Computed values

NbW₂MoS₈ in P3m1, uniaxial ε_[11̄00] = +2.4%, ε⊥ = 0 | r2SCAN+rVV10 | density of states within about 0.4 eV of the Fermi level: 0.196 states/eV per atom | energy relative to the unstrained cell: 7.159 meV/atom | uniaxial stress, positive in tension: 5.136 GPa
Ni2InSn3 in Pn-3m | r2SCAN | density of states within about 0.4 eV of the Fermi level: 0.332 states/eV per atom
YPtSiGe in Amm2 | r2SCAN | density of states within about 0.4 eV of the Fermi level: 0.305 states/eV per atom | energy relative to the C2/m order: 19.46 meV/atom
Sr3Pd3Ga2Sn in Ima2 | HSE06 | density of states within about 0.4 eV of the Fermi level: 0.396 states/eV per atom
Sr₂NiO₄ in I4/mmm, spins antiparallel between neighbouring (110) planes | PBEsol | density of states within about 0.4 eV of the Fermi level: 1.133 states/eV per atom | largest spin moment on one atom: 0.000 μB | energy relative to the ferromagnetic start: 25.72 meV per Ni atom
In₄Al₂NSb₅ in Pm | BEEF-vdW | density of states within about 0.4 eV of the Fermi level: 0.170 states/eV per atom
Ti₄Co₂AgIn₄ in P2/m, biaxially strained by -1.2% in the (001) plane | PBEsol (remark: doubtful: the average over energy may be far from the value at the Fermi level itself, and can even change the other way) | density of states within about 0.4 eV of the Fermi level: 0.725 states/eV per atom
ZrRuCoGa in F4̄3m | WC | density of states within about 0.4 eV of the Fermi level: 0.300 states/eV per atom